Calculated properties

Q: What does r2SCAN meta-GGA give for an O atom (bonded to 1 In, 1 Ga and 2 Zn; 3.28 Å from the defect) at an O vacancy (charge +2; the missing O was bonded to 1 Ga and 2 Zn; nearest metals Zn at 2.6 Å, Zn at 2.8 Å, Zn at 2.9 Å, Ga at 2.9 Å and Ga at 3.5 Å) in amorphous InGaZnO4 (remark: not checked against measurements; a learned potential made the glass; without the cell's charged background, about 0.2 eV higher per unit of positive charge; with the core hole its sign may differ)?
A: The initial-state O 1s binding-energy shift (relative to its element's mean in the defect-free film) is 0.66 eV and the initial-state O 1s binding-energy shift (relative to the same atom without the defect) is 0.12 eV.